First-principles data

With r²SCAN, we obtain for Y migration by the vacancy mechanism in Ti2AlN [P63/mmc] (on Al's site, paired with a vacancy of Al) (remark: not checked against measurements; an upper bound; activation energies built on it missed their lab check) a migration barrier within the (001) plane of 0.91 eV and a highest saddle-point energy for solute jumps, relative to the most stable solute–vacancy pair of 0.09 eV.
Calculations on Nb diffusing interstitially in Mo₂C [Pbcn] (setting with a shortest and b longest) with r²SCAN (remark: not checked against measurements) yield a migration energy along [201̄] of 1.50 eV, a migration barrier in all three dimensions of 1.58 eV, a solution energy at the highest saddle point, relative to bulk Nb of 6.51 eV, an E_int − E_min, with E_int for the true interstitial and E_min for the lowest-energy form, on a host site of 0.67 eV and a diffusion barrier between interstitial sites, excluding paths that rest on a host atom's site of 0.91 eV.
Calculations on the vacancy formed by removing one surface Si atom from Si-terminated C11b WSi₂(101) (unreconstructed, termination with the lowest surface energy) with RPBE (remark: the same calculation in r2SCAN missed its lab check on pure metals' adatoms; this ideal face wouldn't be stable in equilibrium) yield a migration barrier along [010] of 1.04 eV and a hopping barrier across [010] of 1.37 eV.
Calculations on Cd diffusing by the vacancy mechanism in Al₃Ti [I4/mmm] (substitutional on the Al site, paired with V_Al) with RPBE on r2SCAN geometries (remark: not checked against measurements; an upper bound; activation energies built on it missed their lab check) yield a migration barrier within the (001) plane of 0.88 eV, an upper limit on the migration energy for diffusion in all three dimensions of 1.35 eV and a highest saddle-point energy for solute jumps, relative to the most stable solute–vacancy pair of 0.73 eV.
Calculations on diffusion of the interstitial B along the coincidence interface of Al-terminated θ-CuAl2(001) with O-terminated α-quartz SiO2(0001) (3:5 heterointerface supercell, azimuthal angle 15°, misfit strain of 3.5% and -0.4% accommodated in SiO₂) with r²SCAN (remark: this method missed its lab check; an idealized interface; some host atoms leave their sites in the lowest form) yield a migration barrier along [010] of 1.43 eV, a migration barrier along [1̄00] of 1.43 eV, an excess migration barrier over bulk for the easiest direction of 1.14 eV and a migration barrier in the easiest direction minus the bulk's, plus the segregation energy of 0.18 eV.
With PBEsol on r2SCAN geometries, we obtain for Cr diffusing interstitially in VN [P6̄m2] (remark: not checked against measurements) a migration energy along [001] of 1.14 eV, an upper limit on the migration energy for diffusion in all three dimensions of 1.72 eV and a solution energy at the highest saddle point, relative to bulk Cr of 9.93 eV.
Calculations on La migration by the vacancy mechanism in Mo3Al [Pm-3n] (on Mo's site, paired with a vacancy of Mo) with PBEsol on r2SCAN geometries (remark: not checked against measurements; activation energies built on it missed their lab check) yield a migration energy along [010] of 5.17 eV, an upper limit on the migration energy for diffusion in all three dimensions of 5.44 eV and a highest saddle-point energy for solute jumps, relative to the most stable solute–vacancy pair of 5.17 eV.
Calculations on diffusion of the F interstitial or interstitialcy in bulk WC-type TaN with PBEsol (remark: not checked against measurements) yield a barrier to migration of 3.27 eV.
Calculations on Cu migration by the vacancy mechanism in rock-salt TaC [Fm-3m] (path: the lowest for long-range travel, on Ta's site, paired with a vacancy of Ta) with RPBE (remark: not checked against measurements) yield an activation barrier for hopping of 3.89 eV.
With RPBE on r2SCAN geometries, we obtain for Si diffusing by the vacancy mechanism in AlIr [Pm3̄m] (substitutional on the Al site, paired with V_Al) (remark: not checked against measurements; an upper bound; activation energies built on it missed their lab check) a migration barrier in all three dimensions of 2.26 eV and a highest saddle-point energy for solute jumps, relative to the most stable solute–vacancy pair of 1.50 eV.
Calculations on K diffusing by the vacancy mechanism in ZrN [Fm3̄m] (substitutional on the Zr site, paired with V_Zr) with optB86b-vdW on r2SCAN geometries (remark: not checked against measurements; activation energies built on it missed their lab check) yield a migration barrier in all three dimensions of 4.17 eV and a highest saddle-point energy for solute jumps, relative to the most stable solute–vacancy pair of 2.49 eV.
With optB86b-vdW on r2SCAN geometries, we obtain for Y diffusing by the vacancy mechanism in Zr [P6₃/mmc] (substitutional on the Zr site, paired with V_Zr) (remark: not checked against measurements) a migration barrier within the (001) plane of 0.61 eV, an upper limit on the migration energy for diffusion in all three dimensions of 0.67 eV, a highest saddle-point energy for solute jumps, relative to the most stable solute–vacancy pair of 0.33 eV and a vacancy–solute binding energy, positive for attraction of 0.15 eV.
Calculations on Co migration by the interstitial mechanism in W2N [I41/amd] with optB86b-vdW on r2SCAN geometries (remark: not checked against measurements; the host's order may not be its lowest; a lower, disordered structure isn't counted) yield a migration barrier in all three dimensions of 2.13 eV and a solution energy at the highest saddle point, relative to bulk Co of 5.12 eV.
With RPBE on r2SCAN geometries, we obtain for Zn diffusing by the vacancy mechanism in AlTa₂C [P6₃/mmc] (substitutional on the Al site, paired with V_Al) (remark: not checked against measurements; activation energies built on it missed their lab check) a migration barrier within the (001) plane of 0.64 eV and a highest saddle-point energy for solute jumps, relative to the most stable solute–vacancy pair of 0.54 eV.
Calculations on diffusion of the pair of substitutional Co and a vacancy on Si sites along the (131) twin boundary in C54 TiSi2 (axes ordered a < b < c) with r²SCAN (remark: not checked against measurements) yield a migration barrier along [101̄] of 1.68 eV, an Em (in-plane, ⊥ [101̄]) of 1.68 eV, an excess migration barrier over bulk for the easiest direction of 0.87 eV and a migration barrier in the easiest direction minus the bulk's, plus the segregation energy of -1.28 eV.
With RPBE on r2SCAN geometries, we obtain for Ag migration by the interstitial mechanism in TiSi [Pnma] (axes b < c < a) (remark: not checked against measurements) a migration energy along [010] of 1.67 eV, a migration barrier in all three dimensions of 2.05 eV, a solution energy at the highest saddle point, relative to bulk Ag of 6.60 eV, an E_int − E_min, with E_int for the true interstitial and E_min for the lowest-energy form, on a host site of 0.25 eV and a diffusion barrier between interstitial sites, excluding paths that rest on a host atom's site of 1.43 eV.